Simulation summary

LAK on r2SCAN geometries gives an O atom (neighbours Ga at 1.92 Å (which has 4 O), Zn at 1.97 Å (4 O), Zn at 2.04 Å (3 O), In at 2.17 Å (5 O); 3.02 Å from the defect) at an O vacancy with one H 2.6 Å away (charge 0; as H on metal; the missing O was bonded to 1 Ga and 3 Zn; the metals nearest to the vacant site are Ga at 2.0 Å, Zn at 2.3 Å, Zn at 2.6 Å, Zn at 2.8 Å and Zn at 3.3 Å) in a-InGaZnO<sub>4</sub> (low density, 5.53 g/cc) (remark: a learned potential made the glass; the structure isn't a minimum in HSE06; it may ionize in a larger cell; this form is never the stable one in HSE06) a N<sub>s</sub>↑ − N<sub>s</sub>↓ in the atom's PAW sphere of 0.009 electrons and an atomic p spin population (PAW sphere) of 0.038 electrons.